First-principles data

We ran DFT-HSE06 on Na4Be4As3P in I4mm (remark: doubtful: it includes the strain energy of another functional's geometry) and found that its ΔH_mix relative to NaBeP (P4/nmm) and NaBeAs (P4/nmm) is 1.558 meV/atom.
We ran LDA (VWN) on tetragonal Na4Be4AsP3 in I4mm, no. 107 (remark: doubtful: it includes the strain energy of another functional's geometry) and found that its ΔH_mix relative to NaBeP (P4/nmm) and NaBeAs (P4/nmm) is 1.625 meV/atom.